First-principles data

formula & space group & experiment & functional & remark & total magnetic moment per atom [μB per atom] \\
\hline
SrSn2O5 & Cmcm & - & HSE06 & - & 0.00 \\
Na3ScCl6 & P21/c & - & r2SCAN+rVV10 & - & 0.00 \\
Pb$_3$O$_2$(OH)$_2$·H$_2$O & P4$_2$/nmc & - & vdW-DF-cx & - & 0.00 \\
thorium zirconium arsenide (ThZrAs$_2$) & R$\bar{3}$m & - & r2SCAN & - & 0.00 \\
rock-salt ZnO & Fm-3m & ZnO (P63mc): saturation moment per atom 0.0045 μB (298 K, defect-induced, 480 nm sputtered oxygen-tuned film; thicker films diamagnetic, SQUID magnetometry) & r2SCAN & - & 0.00 \\
La13Nd6O28 & R-3m & - & r2SCAN & 4f moments left out & 0.00 \\
Na$_8$Bi$_7$SbO$_{24}$ & R3 & - & HSE06 & - & 0.00 \\
lithium strontium bromide (Li$_2$SrBr$_4$) & Cmc2$_1$ & - & r2SCAN & - & 0.00 \\
SrAl$_2$Te$_2$S$_2$ & R$\bar{3}$m & - & r2SCAN & - & 0.00 \\
intermetallic Pt$_8$Al & I4/mmm & - & r2SCAN & - & 0.00 \\
Mg$_2$Sb$_4$SiI$_8$ & P3m1 & - & r2SCAN+rVV10 & - & 0.00 \\
Ba6AgS5 & C2/m & - & r2SCAN+rVV10 & - & 0.00 \\